DFT results

[r²SCAN] tetragonal Ta5Mn3 in P4/mmm: formation energy = -0.09 eV/atom
[r2SCAN+U] orthorhombic SrMn2F6 in Pnma: formation energy = -3.38 eV/atom
[r²SCAN] rhombohedral Ba4SrO5 in R-3m: formation energy = -2.79 eV/atom
[r²SCAN] Sb2AsSe2 in C2/m: formation energy = -0.19 eV/atom
[r²SCAN] cubic CdSc2O4 in Fd-3m: formation energy = -3.11 eV/atom
[r²SCAN] pseudocubic Si3P4 in P-43m: formation energy = -0.14 eV/atom
[r²SCAN] tetragonal CsN3 in I4/mcm: formation energy = -0.19 eV/atom [experiment: formation enthalpy -4.7 kcal/mol (298 K)]
[r²SCAN] rhombohedral Ba5La3Se8 in R-3m: formation energy = -2.30 eV/atom
[r²SCAN] hexagonal Nb3S4 in P6_3/m: formation energy = -1.30 eV/atom
[HSE06] Ga3AlO6 in P-1: formation energy = -2.25 eV/atom
[r2SCAN+rVV10] hexagonal Rb2Te2 in P-62m: formation energy = -1.00 eV/atom
[r²SCAN] monoclinic Rb6Si2O7 in P2_1/c: formation energy = -2.32 eV/atom
[r²SCAN] orthorhombic NbGaGe in Cmcm: formation energy = -0.36 eV/atom
[r²SCAN] WSi in P213: formation energy = -0.16 eV/atom
[r2SCAN+U] MnPO4 in Pnma: formation energy = -2.32 eV/atom
[r²SCAN] orthorhombic CeFe2Al10 in Cmcm: formation energy = -0.30 eV/atom